## InGaZnO4 (P2/m), interstitial O next to interstitial O, with its cations ordered, net spin 1 μB at charge +1 and 0 μB at charge 0
HISS + one-dimensional multiphonon theory with HSE06 coupling results
remark: one charge is never the lowest (negative U); the pair isn't bound at some charges; one vibration describes it poorly; the carrier changes its orbital on the way; other routes probably dominate; such values missed their lab check badly, and real capture can be far faster
direct NMP electron capture cross section, 300 K, charge state +1: 1.6e-18 cm²

## α-Al2O3 (R-3c), As on Al's site, net spin 1 μB at charge -3 and 0 μB at charge -4, in a metastable form at charge -3
HSE06 + one-dimensional multiphonon theory results
remark: one charge is never the lowest (negative U); an unsure charge correction; the carrier changes its orbital on the way; other routes probably dominate; the repulsion is overstated; such values missed their lab check badly, and real capture can be far faster
direct NMP electron capture cross section, 300 K, charge state -3: 1.3e-23 cm²
direct NMP electron capture cross section, 450 K, charge state -3: 9.5e-23 cm²
direct multiphonon rate coefficient for electron capture at room temperature into the defect with initial charge q = -3: 2.4e-16 cm³/s
Ea of the electron capture cross section around 300 K, defect initially in charge state -3: 0.14 eV

## elemental silicon-I, Si self-interstitial, net spin moment: 0 μB for charge +2, 1 μB for charge +1
r²SCAN + one-dimensional multiphonon theory with HSE06 coupling results
remark: one charge is never the lowest (negative U); from an extrapolated curve; near or past the s-wave limit, so it only shows fast capture; such values missed their lab check badly, and real capture can be far faster
direct NMP electron capture cross section, 300 K, charge state +2: 9.6e-13 cm²

## 4H-SiC (P63mc), Ti on Si's site next to interstitial H, on the quasi-cubic site of Si, net spin 1 μB at charge 0 and 0 μB at charge -1, in a metastable form at charge 0
r²SCAN + one-dimensional multiphonon theory with HSE06 coupling results
remark: one charge is never the lowest (negative U); from an extrapolated curve; near or past the s-wave limit, so it only shows fast capture; such values missed their lab check badly, and real capture can be far faster
hole trapping cross-section at room temperature, direct multiphonon mechanism, trap charge -1 before capture: 1.1e-13 cm²